Calculations on GdCo2IrPt2 (space group Imma, orthorhombic) with MACE-MPA-0 (machine-learned potential) yield an isotropic aggregate VS of 2.175 km/s and an elastic Debye temperature θD of 284.5 K.

Calculations on Ti2SSeTe2 (space group P3m1) (-1.2% biaxial strain in the (0001) plane) with r2SCAN+rVV10 yield a DOS within ~0.2 eV of EF of 0.403 states/eV per atom, a strain energy of 2.533 meV atom⁻¹ and an average of the two in-plane principal stresses (tension taken as positive) of -1.464 GPa.

With DFT (PBEsol), we obtain for LaBi2As (space group C2/m, monoclinic) a length of lattice vector a of 6.472 Å, a b-axis lattice constant of 6.500 Å, a lattice parameter c of 5.168 Å, a calculated density of 9.652 g cm⁻³, a mean nearest-neighbour distance of 3.236 Å and a mean interatomic distance between arsenic and its 12 nearest neighbouring atoms of 3.384 Å.

With r2SCAN meta-GGA, we obtain for RuCuIr2 (space group Fm-3m, cubic) a DOS within ~0.2 eV of EF of 0.643 states/eV per atom, a mean carrier speed at the Fermi energy of 3.237 10⁵ m/s, a degree of spin polarisation around EF of 43.93 % and a maximum atom-resolved spin moment of 1.804 Bohr magnetons.

Calculations on strontium orthovanadate (Sr3V2O8) (space group R-3m, rhombohedral) (-1.2% equibiaxial strain in (0001)) with HSE06 hybrid DFT yield a calculated smallest direct gap of 5.472 eV. Experimentally, unstrained Sr3V2O8 (rhombohedral, R-3m) has an optical gap of 3.85 eV (fundamental absorption boundary, optical absorption).

With r2SCAN meta-GGA, we obtain for ordered Sc0.75Al0.25N (space group Pm-3m, cubic) (at 2 gigapascals) (remark: without LO-TO splitting) a top zone-centre optical mode of 585 cm^-1.

Calculations on ordered AlP0.8As0.2 (space group I-4m2, tetragonal) (-1.2% [100] uniaxial strain) with MS-B86bl yield an atomic volume of 21.2 A^3/atom.

Calculations on Sc3ZnAl2 (space group P4/mmm, tetragonal) with DFT (PBEsol) yield a formation energy per atom of -0.45 eV/atom.